First-principles data

compound  symmetry  case  functional  result
CaIn<sub>2</sub>O<sub>4</sub>  Cmcm, no. 63  at 300 K  r2SCAN meta-GGA  lattice thermal conductivity 7.1 W/(m K); phonon thermal conductivity of the isotopically pure crystal 7.2 W/(m K); lattice thermal conductivity at a grain size of 100 nm 5.0 W/(m K); lattice contribution to the thermal diffusivity 2.7 mm²/s; C<sub>V</sub>/V 2.68 MJ/(m³ K); heat-capacity-weighted anharmonic linewidth-to-frequency ratio in percent 2.4
Ga2TeSeS  Cc  -  r²SCAN+rVV10  c<sub>v</sub> at 298 K 0.307 J g⁻¹ K⁻¹
Sr<sub>2</sub>SnO<sub>4</sub>  P4<sub>2</sub>/ncm, no. 138  -  r2SCAN meta-GGA  electron polaron coupling constant α 2.03; polaron binding energy for electrons 120 meV; effective mass of the electron polaron 0.59 m_e; hole Fröhlich parameter α<sub>h</sub> 5.05; hole polaron binding energy 313 meV; mean polar LO phonon energy 57 meV
Ni2GaSbO6  R3  at 300 K  r²SCAN+U  median free path of the heat carriers 71 nm; thermal-conductivity-weighted median phonon group velocity 3.7 km s⁻¹; median heat-carrier lifetime 17 ps
Eu<sub>4</sub>OBr<sub>6</sub>  P6<sub>3</sub>mc, no. 186  -  r²SCAN+rVV10 and HSE06  frequency of the strongest IR mode 354 cm-1; maximum IR mode intensity 766 km/mol; total infrared absorption intensity 1946 km/mol; maximum polar LO phonon wavenumber 379 cm-1
ZnZrNb<sub>2</sub>O<sub>8</sub>  P2, no. 3  -  r2SCAN meta-GGA  nearest-neighbour Nb–O distance 1.87 angstrom; nearest-neighbour Zn–O distance 2.03 angstrom; nearest-neighbour Zr–O distance 2.05 angstrom
GdVO3  P-1  -  r²SCAN+U  formation energy per atom -3.07 eV/atom
CoAsS  P2<sub>1</sub>3, no. 198  conduction electrons  HSE06 + spin-orbit coupling  S (600 K, doping 1e+18 cm⁻³) -762 μV K⁻¹; S (600 K, doping 1e+19 cm⁻³) -564 μV K⁻¹; S (600 K, doping 1e+20 cm⁻³) -367 μV K⁻¹; S (600 K, doping 1e+21 cm⁻³) -181 μV K⁻¹
AgScTe<sub>2</sub>  P-42<sub>1</sub>m, no. 113  -  r²SCAN+rVV10  average second-order on-site IFC of Ag atoms 50 N/m; average second-order on-site IFC of Sc atoms 78 N/m; average second-order on-site IFC of Te atoms 98 N/m
half-Heusler TaCoSn  -  at 600 K  r2SCAN meta-GGA  median free path of the heat carriers 26 nm; thermal-conductivity-weighted median phonon group velocity 2.7 km s⁻¹; median heat-carrier lifetime 9.3 ps
NaMnSb  P4/nmm, no. 129  -  r2SCAN meta-GGA  √⟨u²⟩ per Cartesian component for Na at 298 K 0.149 angstrom; √⟨u²⟩ per Cartesian component for Mn at 298 K 0.109 angstrom; √⟨u²⟩ per Cartesian component for Sb at 298 K 0.105 angstrom
Y<sub>2</sub>Au  Pnma, no. 62  -  r2SCAN meta-GGA  plasma frequency 2.4 eV; root mean square electron velocity on the Fermi surface 0.26 ×10⁶ m/s; D(E<sub>F</sub>) including both spins 0.87 per eV per atom; Eliashberg coupling constant λ 0.45; transport EPC parameter 0.46; phonon energy at which the cumulative transport electron-phonon coupling reaches half its total 11 meV
SrLaAgSe3  Pnma  -  r²SCAN+rVV10  average phonon frequency of the Ag atoms 91 cm-1; average phonon frequency of the Sr atoms 96 cm-1; average phonon frequency of the La atoms 109 cm-1; average phonon frequency of the Se atoms 131 cm-1
Na<sub>3</sub>Ca<sub>3</sub>InP<sub>4</sub>  P6<sub>3</sub>mc, no. 186  -  r2SCAN meta-GGA  dω_max/dP 8.5 cm-1/GPa; Grüneisen constant of the highest-frequency vibration 1.04; lowest mode Grüneisen parameter γ<sub>i</sub>, excluding modes below 50 cm-1 0.1; bulk modulus (K) 41 GPa
Mg<sub>2</sub>Pd<sub>3</sub>O<sub>8</sub>  C2/m, no. 12  at 300 K  r2SCAN meta-GGA  median velocity of phonons carrying heat along the worst-conducting direction 2.4 km s⁻¹; median lifetime of heat-carrying phonons along the direction of lowest thermal conductivity 44 ps
Dy<sub>3</sub>NiGaS<sub>7</sub>  P6<sub>3</sub>, no. 173  at 600 K  r2SCAN meta-GGA  frequency at which the normalised accumulated lattice thermal conductivity for 100 nm crystallites reaches 50% 39 cm-1; frequency at which the normalised accumulated lattice thermal conductivity for 100 nm crystallites reaches 90% 103 cm-1